Simulation summary

Zr4TeSe (space group C2/m, #12)
functional: PBEsol
E_form: -0.73 eV atom⁻¹

TiNb (space group Pmmn)
functional: optB88-vdW
remark: doubtful: it includes the strain energy of another functional's geometry
E_form: 0.03 eV atom⁻¹

In4TeS (space group Amm2, #38)
functional: HSE06
E_form: -0.24 eV atom⁻¹

Y2Pt2NiPdIn2 (space group P3m1), 2 + 2 superlattice
functional: vdW-DF-C09
average DOS within approximately ±0.4 eV of the Fermi level: 0.572 states/eV per atom

Cr8InGa (space group P4/n, #85), superlattice period 2 + 2
functional: PET-OMat-S (machine-learned potential)
G_H: 77.88 GPa
VRH-averaged elastic modulus E: 205.4 GPa
Poisson's ratio (Voigt–Reuss–Hill average): 0.319
isotropic aggregate V_P: 6.098 km s⁻¹
transverse wave speed c_T in a polycrystalline solid: 3.144 km s⁻¹
Debye characteristic temperature from elastic data: 449.8 K

Sc4Os3Ru3Co2 (space group R-3m, #166), superlattice period 1 + 1
functional: r2SCAN
crystal density: 10.33 g/cm^3
mean distance to the closest neighbouring atom: 2.681 Å
a-axis length: 5.139 Å
lattice parameter c: 24.70 Å
mean Ru–neighbor distance (6 nearest neighbors): 2.555 Å
mean Os–neighbor distance (6 nearest neighbors): 2.562 Å

Y6PdPtZn4 (space group Pmmm, #47), superlattice period 1 + 1
functional: PET-OMat-S (machine-learned potential)
E_form: -0.62 eV atom⁻¹

FeCo4ZnGa2 (space group P4/mmm, #123)
functional: PBEsol
elastic constant C44: 142.8 GPa
Γ-point frequency of the computational cell's topmost phonon branch: 302.3 cm^-1
Poisson's ratio (Voigt–Reuss–Hill average): 0.314
isotropic aggregate V_P: 5.936 km s⁻¹
transverse wave speed c_T in a polycrystalline solid: 3.094 km s⁻¹
Debye characteristic temperature from elastic data: 460.3 K